| formula | symmetry | case | method | remark | substitutional energy [eV] |
|---|---|---|---|---|---|
| Ca3Pd4Al4 | I-42m | Ni substituting for Pd, 1 in 12 | r2SCAN+rVV10 | - | 1.1 |
| AuInSn | P63mc | Zn replacing Au, 1/8 substitution | DFT-HSE06 | - | 0.6 |
| In2Ga3P2As3 | Cm | Ge substituting for In (next to 3 As and 1 P), 1 in 6 | PBEsol+D3(BJ) | doubtful: it includes the strain energy of another functional's geometry | 0.8 |
| KYIn2Cl6 | R3 | Cd substituting for In (site 2 of 2), 1 in 6 | DFT-PBEsol | - | 1.1 |
| 1T-niobium(IV) telluride | - | Ti replacing Nb, 1/9 substitution | PET-OMat-S (machine-learned potential) | doubtful: it includes the strain energy of another functional's geometry | -0.8 |
| molybdenum mononitride | P3m1 | H replacing N, 1/18 substitution | DFT-r2SCAN | - | 0.3 |
| La3GaO6 | Cmc21 | S substituting for O (site 1 of 4), 1 in 24 | DFT-r2SCAN | - | 2.7 |
| Li2TeI6 | - | Se replacing Te in a sheet, 1/7 substitution | MACE-MPA-0+D3(BJ) (machine-learned potential) | - | 0.9 |
| Au4Ga3Sb3 | P3m1 | Ag replacing Au (site 3 of 4), 1/12 substitution | DFT-PBEsol | - | 0.6 |
| Al2PSb | I-42d | Se replacing Sb, 1/10 substitution | PET-OMat-S (machine-learned potential) | - | -0.8 |
| Zr2MoFe3 | R-3m | Ti replacing Zr, 1/12 substitution | DFT-PBEsol | doubtful: it relaxed to a cell whose proportions differ from the given one's by over 8% | 0.1 |
| Pb3S2Te | P-1 | I replacing Te, 1/4 substitution | DFT (LDA) | doubtful: it includes the strain energy of another functional's geometry | -0.3 |
| Ti4TaGe3 | C2/c | As replacing Ge (next to 2 Ge and 8 Ti), 1/12 substitution | DFT (LDA) | doubtful: it includes the strain energy of another functional's geometry | -0.3 |
| Nb5As4 | I4/m | Ti replacing Nb (12-fold site), 1/15 substitution | DFT-PBEsol | - | -0.1 |
| CsMnF4 | P4/n | Ni replacing Mn, 1/4 substitution | DFT-r2SCAN | - | 3.1 |
| WMoS3Se | - | Br replacing Se in a sheet, 1/6 substitution | r2SCAN+rVV10+SOC | doubtful | 1.2 |
| A15 Nb3Sn | Pm-3n | Bi substituting for Sn, 1 in 8 | PET-OMAD-S (machine-learned potential) | - | 0.6 |
| YGaAl2 | P4/mmm | Tl replacing Al, 1/16 substitution | DFT-PBEsol | - | 0.5 |
| BaSr3Zr4O12 | Pm | La substituting for Zr (site 1 of 2), 1 in 8 | r2SCAN+D3(BJ)-ATM | doubtful: it includes the strain energy of another functional's geometry | 4.6 |
| MgZn7S7Te | P1 | In replacing Zn (site 3 of 7), 1/14 substitution | PET-OMAD-S (machine-learned potential) | - | 1.1 |
| Pt6AgSn | P4/mmm | Mg substituting for Ag, 1 in 4 | mBEEF | doubtful: it includes the strain energy of another functional's geometry | -3.1 |
| BaYCuNiO5 | P4mm | Fe replacing Cu, 1/4 substitution | DFT-PBEsol | doubtful | -2.0 |
| Al2PAs | P1 | S replacing As (site 4 of 4), 1/8 substitution | MS-B86bl | doubtful: it includes the strain energy of another functional's geometry | 0.6 |
| D019 MoIr3 | - | Au replacing Ir, 1/18 substitution | OFR2 | doubtful: it includes the strain energy of another functional's geometry | 1.7 |